| Formula | System | Theory | Remark | Lower limit of the common logarithm of the W(110)-to-Si3N4 uptake-rate ratio at 250 °C | Lower limit of the common logarithm of the W(110)-to-Si3N4 uptake-rate ratio at 400 °C | Lower limit of the common logarithm of the W(110)-to-Si3N4 uptake-rate ratio at 550 °C | Upper limit of the log10 uptake-rate ratio W(110)/Si3N4 at 250 °C | Upper limit of the log10 uptake-rate ratio W(110)/Si3N4 at 400 °C | Upper limit of the log10 uptake-rate ratio W(110)/Si3N4 at 550 °C |
|---|---|---|---|---|---|---|---|---|---|
| bare W(110) versus amorphous Si3N4 with 4.3 NH2 and 4.3 NH per nm² | initial uptake of SiH2I2 after the inhibitor (dimethylamino)trimethylsilane (100 Pa; a full layer wherever it stays), precursor at 10 Pa | transition-state theory on rev-vdW-DF2//r²SCAN+rVV10 (no better than guessing on published processes) | this method missed its lab check on sticking probabilities; first steps on ideal surfaces, not a film's selectivity; one patch of a glass that a learned potential made; the limits are for a further step that takes 1 s or no time; the slab has a lower form; this approach missed its lab check on selectivity; uptake on W(110) is rough | -7.0 | -5.2 | -4.0 | -5.7 | -4.1 | -3.0 |